Computed values

The (001) facet of D011 nickel trialuminide (4.8 Å thin film) was studied in MEAM (force field), where its surface energy γ equals 0.8 J/m². Within GGA-PBEsol, the (010) facet of FeBi<sub>2</sub>F<sub>8</sub> (space group C2/m) (3.7 Å thin film) is found to have a CBM depth below vacuum of 3.7 eV. In-site Pb (Pb<sub>In</sub>) in ZrZnInAl (space group Pmmm) (1 out of 8) was studied in r²SCAN, where its ΔE<sub>sub</sub> equals 1.0 eV. Within GGA-PBEsol, the (0001) surface of Sr3As2 (space group P-3m1) (20.2 Å film) is found to have a CBM depth below vacuum of 2.1 eV. Within DFT-LDA, RuCuAl<sub>4</sub> (space group P4/mmm) (biaxially strained by +0.75% in the (001) plane) is found to have a DOS near E<sub>F</sub> (about ±0.4 eV) of 0.484 states/eV per atom. The (110) facet of ordered Sn<sub>0.8</sub>Ge<sub>0.2</sub>Se (space group I4) (13.1 Å thin film) was studied in MVS, where its computed minimum direct band gap equals 0.855 eV. Within HSE03, the (010) facet of AuAlS<sub>2</sub> (space group P2/c) (7.1 Å thin film) is found to have a CBM depth below vacuum of 3.4 eV. Within PET-OMAD-S (machine-learned potential), NaLi<sub>2</sub>AgIn<sub>2</sub>Ga<sub>2</sub>S<sub>8</sub> (space group C2) is found to have a Voigt–Reuss–Hill shear modulus of 15.15 GPa, a Young's modulus E in the Hill approximation of 40.84 GPa, a frequency of the highest optical mode at Γ in the computed cell of 350.3 cm^-1, a NaLiInGaS<sub>4</sub>–LiAgInGaS<sub>4</sub> mixing energy (I-4 endmembers as reference) of 3.296 meV atom⁻¹, a polycrystalline Poisson's ratio ν (Hill average) of 0.347 and a longitudinal sound velocity v<sub>l</sub> (polycrystalline) of 4.263 km/s. Within N12, the (100) facet of Nb<sub>2</sub>Cu (space group P4/nmm) (8.1 Å thin film) is found to have a vacuum work function of 3.3 eV. Within DFT-LDA, Sr<sub>3</sub>In<sub>2</sub>P<sub>4</sub> (space group Pnnm) is found to have a computed energy gap of 0.5 eV. Within r2SCAN+SOC, the (110) facet of La<sub>2</sub>ScAg (space group P4mm) (15.1 Å thin film) (remark: doubtful: it includes the strain energy of another functional's geometry) is found to have a surface energy γ of 0.8 J/m². Co5NiS8 (space group F-43m) was studied in GGA-PBEsol, where its DOS near E<sub>F</sub> (about ±0.4 eV) equals 0.596 states/eV per atom. Au substituting for Pd in Ti6PdIn (space group Pm-3) (1 in 4) was studied in r²SCAN, where its a equals 5.139 Å, its average distance from the impurity site to the 12 nearest atoms equals 2.873 Å and its volume change per atom equals 0.302 %. HfTi2AlN (space group Cmcm) was studied in SevenNet-l3i5 (machine-learned potential), where its Voigt–Reuss–Hill shear modulus equals 56.10 GPa, its Young's modulus E in the Hill approximation equals 146.8 GPa, its polycrystalline Poisson's ratio ν (Hill average) equals 0.309, its longitudinal sound velocity v<sub>l</sub> (polycrystalline) equals 5.381 km/s, its transverse elastic wave velocity in the polycrystal equals 2.830 km/s and its θ<sub>D</sub> from elastic constants equals 382.5 K. Within r²SCAN, Pd-site Mn (Mn<sub>Pd</sub>) (site 2 of 3) in Pd<sub>3</sub>Bi<sub>2</sub>S<sub>2</sub> (space group C2/m) (1 out of 12) is found to have an a of 11.86 Å, a lattice parameter b of 8.415 Å, a cell length c of 8.305 Å, an average distance from the impurity site to the 2 nearest atoms of 2.281 Å and a volume change per atom of -0.069 %. A neutral Ag vacancy (V<sub>Ag</sub>) in ScPd<sub>9</sub>Ag<sub>2</sub> (space group P4/mmm) (24 atoms per supercell) was studied in OFR2, where its DOS near E<sub>F</sub> (about ±0.4 eV) equals 0.893 states/eV per atom. Within MACE-MPA-0 (machine-learned potential), Ga-site Ge (Ge<sub>Ga</sub>) in Mo<sub>2</sub>Ga<sub>2</sub>C (space group P6<sub>3</sub>/mmc) (1 out of 16) is found to have a ΔE<sub>sub</sub> of 0.0 eV. Cd<sub>2</sub>OS (space group Cmc2<sub>1</sub>) was studied in GGA-PBEsol, where its volume equals 19 A^3/atom. Ge substituting for In in HfAuIn (space group P-6m2) (1 in 12) was studied in TM (remark: doubtful: it includes the strain energy of another functional's geometry), where its ΔE<sub>sub</sub> equals -0.4 eV. Within GGA-PBEsol, the (001) surface of Zr3CoSi2 (space group Pnma) (10.3 Å film) is found to have a surface energy γ of 2.0 J/m². A neutral Ga vacancy (V<sub>Ga</sub>) (site 1 of 4) in La<sub>2</sub>NiGa<sub>10</sub> (space group I4/mmm) (26 atoms per supercell) was studied in GGA-PBEsol, where its DOS near E<sub>F</sub> (about ±0.4 eV) equals 0.326 states/eV per atom. Within r²SCAN, the (100) surface of CdHg2Se2Te (space group Cmc21) (6.6 Å film) is found to have an average nearest-neighbor distance ⟨d<sub>NN</sub>⟩ of 2.630 Å, a vertical distance between the film's topmost and bottommost nuclei of 4.705 Å and a smallest interatomic separation of 2.566 Å. A neutral Zr-on-Al antisite (Zr<sub>Al</sub>) (site 1 of 8) in Zr<sub>3</sub>NbAl<sub>12</sub> (space group P4mm) (64 atoms per supercell) was studied in r²SCAN, where its average outward movement of the atoms coordinating the defect site equals 0.040 Å and its maximum displacement of a host atom from its unrelaxed position equals 0.090 Å. Cu<sub>2</sub>CdGeSe<sub>3</sub>S (space group Cm) was studied in GGA-PBEsol, where its volume equals 22 A^3/atom. Pb substituting for Na in K3NaCu2As2 (space group Pm) (1 in 4) was studied in HSE (remark: doubtful), where its computed widest gap in the density of states around E<sub>F</sub> equals 0.747 eV. Within HSE, a (100)-cut slab of BaPtAuBi<sub>2</sub> (roughly 10 angstroms thick, using the ordered phase's crystallographic axes, outermost bismuth atoms replaced by phosphorus) is found to have a vacuum work function of 3.7 eV. Within HSE, Pb substituting for Ga in Y3Pd4Ga4 (space group C2/m) (1 in 12) (remark: doubtful: it includes the strain energy of another functional's geometry) is found to have a ΔE<sub>sub</sub> of 0.9 eV. The (110) facet of Hf<sub>4</sub>NbC<sub>2</sub>N<sub>3</sub> (space group I4mm) (4.5 Å thin film) was studied in GGA-PBEsol, where its DOS near E<sub>F</sub> (about ±0.2 eV) equals 0.511 states/eV per atom. Within HSE, Ta-site Pd (Pd<sub>Ta</sub>) in Ta<sub>2</sub>GaC MAX phase (space group P6<sub>3</sub>/mmc) (1 out of 16) is found to have a ΔE<sub>sub</sub> of 2.2 eV. LiZrNiIn (space group F-43m) was studied in HSE, where its computed widest gap in the density of states around E<sub>F</sub> equals 0.832 eV and its computed HOMO-LUMO gap equals 0.832 eV. Hf<sub>8</sub>Si (space group I4/mmm) was studied in PET-OMat-S (machine-learned potential), where its formation enthalpy equals -0.1 eV/atom. Within GGA-PBEsol, a neutral Mg vacancy (V<sub>Mg</sub>) in Mg<sub>2</sub>CoZn<sub>3</sub> (space group R-3m) (24-atom host supercell, chemical potentials taken from the elemental phases) is found to have a formation energy of 1.9 eV.